First-principles data

Zr6PdPt (I4/mmm, no. 139) by DFT (r2SCAN) -> width of the hyperbolic region 0.00 eV, avg. Im ε_inter for λ from 800 to 2500 nm 54
Am8Sb3O8 (C2/m) by DFT (r2SCAN) -> average QTAIM atomic volume of Am 20.2 Å3, average QTAIM atomic volume of Sb 38.1 Å3, average QTAIM atomic volume of O 13.6 Å3
C5H12CdCl3N (Cc, no. 9) by hybrid DFT (HSE06) -> calculated E_gap 5.7 eV
Y3NiRh2 (P4/mmm, no. 123) by DFT (r2SCAN) -> Y–Ni nearest-neighbor distance 2.93 Å, Y–Rh nearest-neighbor distance 2.95 Å
Sc3TaO7 (C2221, no. 20) by r2SCAN shifted to the HSE06 gap -> static refractive index n(0) 2.08, ion-clamped dielectric constant 4.33, refractive index n (λ = 589 nm) 2.13, zero-frequency electronic birefringence Δn(0) 0.081, refractive-index anisotropy at 589 nm 0.089, Abbe value 34
CsCuOsBr6 (P312) by r2SCAN+rVV10 -> magnetic polarization J 0.077 T
Ti6CuBi2 (P-62m, no. 189) by DFT (r2SCAN) -> bulk resistivity times mean free path along the axis where the product is largest 77.7 ×10⁻¹⁶ Ω m²
Co4InS8 (F-43m) by DFT (r2SCAN) -> Vzz at the Co nucleus -1.12 ×10²¹ V/m², (Vxx − Vyy)/Vzz at the Co site 0.00, magnitude of CQ(Co) 11.3 MHz, highest Co NQR frequency 2.43 MHz, Vzz at the In nucleus 0.00 ×10²¹ V/m²
Ti2NiSb2 (P63/mmc, no. 194) by DFT (r2SCAN) -> Ni–Sb nearest-neighbor distance 2.43 Å, Ti–Sb nearest-neighbor distance 2.81 Å
MgGa2VO6 (P1) by hybrid DFT (HSE06) -> calculated E_gap 3.0 eV
NiRhRuO6 (P-31c) by r2SCAN+U shifted to the HSE06 gap -> n(E ⊥ c) at 589 nm 2.22, index of refraction along c at a wavelength of 589 nm 2.48
CaRuIrP2 (I-4m2, no. 119) by DFT (r2SCAN) -> volume 16 Å³ per atom
Sr4AsPBr2 (P2/m, no. 10) by r2SCAN+rVV10 shifted to the HSE06 gap -> index of refraction at 589 nm for light polarized perpendicular to the ab-plane 2.50, index of refraction along a at a wavelength of 589 nm 2.63, refractive index nb at 589 nm 2.66
YMo16O44 (P1) by r2SCAN+U -> Vzz at the Y nucleus -0.85 ×10²¹ V/m², (Vxx − Vyy)/Vzz at the Y site 0.70
K5V3F14 (Cccm, no. 66) by r2SCAN+U -> band gap pressure coefficient -15.0 meV/GPa, calculated ∂Eg/∂(ln V) 0.52 eV, calculated change in the smallest direct energy gap per unit volumetric strain 0.52 eV, d(log moment)/d(log volume) 0.02, bulk modulus −V(∂P/∂V) 34.7 GPa
CaLaFeCrO6 (Pc, no. 7) by r2SCAN+U -> hole mass along the b-axis 3.7 m_e, effective mass of holes at 12° to the a-axis 4.2 m_e, hole effective mass at 12 degrees from the direction perpendicular to the ab plane 7.8 m_e
β-iron(III) phosphate by r2SCAN+U -> magnitude of CQ(O) 6.44 MHz, highest O NQR frequency 1.93 MHz
NpOBr (R-3m, no. 166) by r2SCAN+rVV10 -> net magnetization 0.0 μB/atom
Hf2Mn2In (Cmmm, no. 65) by DFT (r2SCAN) -> DOS(EF) (with SOC) 0.71 per eV per atom
Y6InTe5 (C2/m, no. 12) by r2SCAN+rVV10 -> Vzz at the In nucleus 0.64 ×10²¹ V/m², (Vxx − Vyy)/Vzz at the In site 0.40, magnitude of CQ(In) 12.0 MHz, highest In NQR frequency 1.98 MHz
Ti3Co2Rh (P4/mmm, no. 123) by DFT (r2SCAN) -> bulk resistivity times mean free path along the axis where the product is largest 28.9 ×10⁻¹⁶ Ω m², spin polarization of the current 29 %
Mo3CoB3 (Cmcm, no. 63) by DFT (r2SCAN) -> volume-normalised absorption cross-section of a small spherical particle in water over 400–700 nm 12 μm²/μm³, volume-normalised absorption cross-section of a small spherical particle in water over 700–1350 nm 3.6 μm²/μm³
AgZn6Ga (Amm2, no. 38) by DFT (r2SCAN) -> average QTAIM atomic volume of Ag 17.9 Å3, average QTAIM atomic volume of Zn 14.3 Å3, average QTAIM atomic volume of Ga 16.3 Å3
CsRbHgF6 (P3m1, no. 156) by DFT (r2SCAN) -> per-atom electron population of the occupied F(2p) states 5.6, VBM-referenced center of mass of the occupied F 2p partial DOS -1.67 eV